{"compound": "Co substituting for Si at the Σ11 (113)[1-10] symmetric tilt grain boundary in fluorite NiSi2", "system": "substituting for Si on the boundary plane, one solute atom per 0.72 nm²", "method": "DFT-r2SCAN", "remark": "not checked against measurements", "segregation energy from a substitutional site in bulk NiSi2 (negative if bound) [eV]": -0.36}